Computed values

Task: estimate the ωB97M-V/SMD//B3LYP-D4 with 12 explicit outer waters and a learned potential's vibrations result for the aqueous conversion of [Cr(C6H5O2)(H2O)4]²⁺ (octahedral, quartet, ligand bound by 1 phenolic O and 1 phenolic OH, protonated at coordinated phenolic O) to [Cr(C6H5O2)(H2O)5]²⁺ (octahedral, quartet, ligand bound by 1 phenolic O, protonated at phenolic O) (balanced by liquid water; ligand, in any protonation state: catecholate) (remark: not checked against measurements; unsure by about 10 kJ/mol).
Answer: Gibbs energy change under standard-state conditions at 25 °C 15.0 kJ mol⁻¹

Task: estimate the LC-ωPBE-D3(BJ)/SMD//B3LYP-D4 with no outer waters result for the aqueous conversion of [Pd(SO4)2(H2O)2]²⁻ (square planar, singlet, ligand bound by 2 sulfuryl O) to [Pd(SO4)2(H2O)]²⁻ (square planar, singlet, ligand bound by 3 sulfuryl O) (balanced by liquid water; ligand, in any protonation state: sulfate) (remark: not checked against measurements).
Answer: Gibbs energy change under standard-state conditions at 25 °C -2.8 kJ mol⁻¹

Q: What does r2SCAN-D4/SMD//B3LYP-D4 with no outer waters give for the aqueous conversion of [WO2(C2HO4)(C2O4)(H2O)]⁻ (distorted octahedral, singlet, ligand bound by 3 carboxyl O, protonated at carboxyl O) to [WO2(C2HO4)(C2O4)]⁻ (octahedral, singlet, ligand bound by 4 carboxyl O, protonated at carboxyl O) (balanced by liquid water; ligand, in any protonation state: oxalate) (remark: not checked against measurements)?
A: The Gibbs energy change under standard-state conditions at 25 °C is -10.8 kJ mol⁻¹.

Q: What does LC-ωPBE-D3(BJ)/SMD//B3LYP-D4 with no outer waters give for the aqueous conversion of [Ce(C3H2O4)(OH)(H2O)4]⁺ (distorted pentagonal bipyramidal, singlet, ligand bound by 2 carboxyl O) to [Ce(C3H3O4)(OH)2(H2O)5]⁺ (dodecahedral, singlet, ligand bound by 1 carboxyl O, protonated at carboxyl O) (balanced by liquid water; ligand, in any protonation state: malonate) (remark: not checked against measurements)?
A: The Gibbs energy change under standard-state conditions at 25 °C is 32.9 kJ mol⁻¹.

Q: What does PBE0-D3(BJ)/SMD//B3LYP-D4 with no outer waters give for the aqueous conversion of [Mg(H3SiO4)(OH)(H2O)4] (octahedral, singlet, ligand bound by 1 O, protonated at O ×3) to [Mg(H3SiO4)(OH)(H2O)3] (trigonal bipyramidal, singlet, ligand bound by 1 O, protonated at O ×3) (balanced by liquid water; ligand, in any protonation state: silicate) (remark: not checked against measurements)?
A: The Gibbs energy change under standard-state conditions at 25 °C is 0.9 kJ mol⁻¹.

Q: What does LC-ωPBE-D3(BJ)/SMD//B3LYP-D4 with no outer waters give for the aqueous conversion of [TiO(C3H3O4)(H2O)3]⁺ (distorted octahedral, singlet, ligand bound by 2 carboxyl O, protonated at carboxyl O) to [Ti(C3H3O4)(OH)2(H2O)3]⁺ (octahedral, singlet, ligand bound by 1 carboxyl O, protonated at carboxyl O) (balanced by liquid water; ligand, in any protonation state: malonate) (remark: not checked against measurements)?
A: The Gibbs energy change under standard-state conditions at 25 °C is 14.1 kJ mol⁻¹.

Q: What does LC-ωPBE-D3(BJ)/SMD//B3LYP-D4 with no outer waters give for the aqueous conversion of [V(C2H4O2)(OH)(H2O)4]²⁺ (octahedral, triplet, ligand bound by 1 carboxyl O, protonated at carboxyl O) to [V(C2H3O2)(H2O)5]²⁺ (capped trigonal prismatic, triplet, ligand bound by 2 carboxyl O) (balanced by liquid water; ligand, in any protonation state: acetate) (remark: not checked against measurements)?
A: The Gibbs energy change under standard-state conditions at 25 °C is 11.4 kJ mol⁻¹.

Q: What does PBE0-D3(BJ)/SMD//B3LYP-D4 with no outer waters give for the aqueous conversion of [Sr(NO3)(OH)(H2O)6] (distorted dodecahedral, singlet, ligand bound by 1 O) to [Sr(NO3)(OH)(H2O)4] (capped octahedral, singlet, ligand bound by 2 O) (balanced by liquid water; ligand, in any protonation state: nitrate) (remark: not checked against measurements)?
A: The Gibbs energy change under standard-state conditions at 25 °C is -11.3 kJ mol⁻¹.

Task: estimate the LC-ωPBE-D3(BJ)/SMD//B3LYP-D4 with no outer waters result for the aqueous conversion of [Co(CH2N5)(OH)(H2O)4]⁺ (octahedral, singlet, ligand bound by 1 ring N) to [Co(CH2N5)(OH)(H2O)3]⁺ (trigonal bipyramidal, quintet, ligand bound by 1 ring N) (balanced by liquid water; ligand, in any protonation state: 5-aminotetrazolate) (remark: not checked against measurements; a structure keeps a stray imaginary mode).
Answer: Gibbs energy change under standard-state conditions at 25 °C -1.8 kJ mol⁻¹